formula, space group, case, method, result
trigonal ordered ZrSe1.2Te0.8, P-3m1, (0001) plane strained biaxially by +0.5%, hybrid DFT (HSE06), theoretical band gap 0.00 eV
orthorhombic Cu3Pd4Pt, Pmmm, -, EAM (force field), lowest optical phonon at the zone centre (negative if imaginary) 92.07 cm⁻¹